Mn6S4SeTe (#8) (uniaxially strained by +1.5% along [001]) was studied in SOGGA (remark: not the ground state), where its D(E) averaged from about 0.4 eV below to about 0.4 eV above E_F equals 0.425 states/eV per atom, its spin polarization P close to the Fermi level equals -62.13 % and its max. atomic spin moment m_s equals 4.399 Bohr magnetons.
ScTaZn4 (#186) was studied in r²SCAN+SOC, where its D(E) averaged from about 0.4 eV below to about 0.4 eV above E_F equals 0.910 states/eV per atom.